crystal; space group; system; method; result
W2Pt3; I4/mmm; -; PET-OMat-S (machine-learned potential); softest optical mode frequency at q = 0 (negative if unstable) 58.84 cm^-1
CaLa2Te3; P-3m1; shear strain of +1.8% between the [0001] and [1-100] directions; PET-OMat-S (machine-learned potential); softest optical mode frequency at q = 0 (negative if unstable) 66.71 cm^-1
Sc3Zr; P4/mmm; -; DFT (LDA); softest optical mode frequency at q = 0 (negative if unstable) 104.2 cm^-1
YAlF6; Fm-3m; -; DFT-PBEsol; "softest optical mode frequency at q = 0 (negative if unstable) 21.46 cm^-1; ⟨ε_∞⟩ 1.969; n_∞ (orientational average) 1.403; birefringence (n_e − n_o) 0.000"
Ta4Cr3; P6/mmm; -; HISS+SOC; softest optical mode frequency at q = 0 (negative if unstable) 89.96 cm^-1
K3Ta2NbO9; P-3m1; -; DFT-r2SCAN; "softest optical mode frequency at q = 0 (negative if unstable) -115.1 cm^-1; ⟨ε_∞⟩ 5.178; n_∞ (orientational average) 2.276; birefringence (n_e − n_o) -0.003"
Sr2TeI2; P-3m1; -; rVV10; softest optical mode frequency at q = 0 (negative if unstable) 45.50 cm^-1
Mg2Zn2SeTe3; P-4m2; -; vdW-DF; softest optical mode frequency at q = 0 (negative if unstable) 47.25 cm^-1